Calculated properties

[r2SCAN meta-GGA] tetragonal Ga3Cu4La2Ge in P-4m2: number of electrons in occupied 4p states per Ge atom = 3.0, Ge 4p-band center vs. E_F (occupied states) = -3.13 eV
[r2SCAN+rVV10] NH4VO2(HPO4) in Pca21: number of electrons in occupied 2p states per N atom = 4.2, occupied N 2p band center relative to the valence band maximum = -6.40 eV, number of electrons in occupied 1s states per H atom = 0.4, occupied H 1s band center relative to the valence band maximum = -6.57 eV, number of electrons in occupied 3d states per V atom = 2.9, occupied V 3d band center relative to the valence band maximum = -3.06 eV
[r2SCAN+rVV10] monoclinic Au2Ba2P in C2/m: number of electrons in occupied 5p states per Ba atom = 6.0, Ba 5p-band center vs. E_F (occupied states) = -13.89 eV, number of electrons in occupied 5d states per Au atom = 9.8, Au 5d-band center vs. E_F (occupied states) = -4.63 eV, number of electrons in occupied 3p states per P atom = 4.5, P 3p-band center vs. E_F (occupied states) = -2.52 eV
[r2SCAN meta-GGA] tetragonal ThSiSe in I4/mmm: number of electrons in occupied 6d states per Th atom = 2.6, number of electrons in occupied 5f states per Th atom = 0.6, Th 5f-band center vs. E_F (occupied states) = -2.15 eV, number of electrons in occupied 3p states per Si atom = 2.6, Si 3p-band center vs. E_F (occupied states) = -2.34 eV, number of electrons in occupied 4p states per Se atom = 4.4